Computed values

- KMoF₆ in Immm: r2SCAN+U number of 3p electrons per potassium atom in filled states 6.0, centroid of the occupied K 3p PDOS (E_VBM = 0) -11.48 eV, number of 4d electrons per molybdenum atom in filled states 3.1, centroid of the occupied Mo 4d PDOS (E_VBM = 0) -5.48 eV, number of 2p electrons per fluorine atom in filled states 5.5, centroid of the occupied F 2p PDOS (E_VBM = 0) -4.28 eV
- RbLiCmO3 in Cmcm: r2SCAN number of 4p electrons per rubidium atom in filled states 5.9, occupied Rb 4p band center relative to the Fermi level -10.87 eV, Cm 6d electron count per atom (filled states) 1.4, centroid of the occupied Cm 6d PDOS (EF = 0) -3.56 eV, Cm 5f electron count per atom (filled states) 6.9, centroid of the occupied Cm 5f PDOS (EF = 0) -2.30 eV
- Zr₅CuBi₃ in P6₃/mcm: r2SCAN number of 6p electrons per bismuth atom in filled states 3.5, occupied Bi 6p band center relative to the Fermi level -3.63 eV
- Zn₅MnO₄(BO₃)₂ in Pmc2₁: r2SCAN+U number of 3d electrons per zinc atom in filled states 9.9, occupied Zn 3d band center relative to the Fermi level -4.92 eV, number of 3d electrons per manganese atom in filled states 4.8, occupied Mn 3d band center relative to the Fermi level -5.11 eV, number of 2p electrons per boron atom in filled states 1.0, occupied B 2p band center relative to the Fermi level -5.75 eV